When the intermetallic Mg5Sn2(010) surface (Ibam, no. 72) (14.1 Å thick) is calculated with GGA-PBEsol, the surface energy per unit area is 0.7 J/m^2.
When the Sc_Cu defect in calcium copper oxide CaCu2O3 (Pmmn, no. 59) (dopant: Sc, 25%) is calculated with HSE (remark: doubtful), the average DOS within approximately ±0.4 eV of the Fermi level is 0.121 states/eV per atom.
We ran DFT-LDA on the Sc5NO5(100) surface (C2/m, no. 12) (14.0 Å thick) (remark: doubtful: it includes the strain energy of another functional's geometry) and found that its surface energy per unit area is 2.9 J/m^2.
When S substituting for Te in rock-salt GaTe (Fm-3m) (1 in 27) is calculated with r²SCAN (remark: doubtful), the energy of substitution is -0.3 eV.
When RbKC2O2 (Cmcm) is calculated with HSE, the formation energy is -0.9 eV per atom.
When the ordered PbSe0.75Te0.25(110) surface (P4/mmm, no. 123) (12.4 Å thick) is calculated with r²SCAN, the ionization energy is 4.6 eV.
We ran SevenNet-0 (machine-learned potential) on TiIn7As5Sb3 (Cm) (far pair) (remark: doubtful: the cells may differ in a second way, such as a distortion that only some of them made, so their differences needn't come from the stated change) and found that its E(pair) − E(isolated defects) is -0.282 eV.
When Al4GaN3As2 (P1, no. 1) is calculated with AK13, the effective mass of electrons is 0.38 m_e.